AlBN2 in P3m1 (+3% biaxial strain in the (0001) plane) was studied in r²SCAN, where its harmonic mean of the directional hole effective masses equals 0.791 m_0, its E$_{strain}$ equals 26.70 meV per atom and its average in-plane normal stress (+ tensile, − compressive) equals 16.49 GPa. Sr2MnGa2O6 in Cmce was studied in PBE+U, where its largest on-site spin moment equals 4.610 μ_B.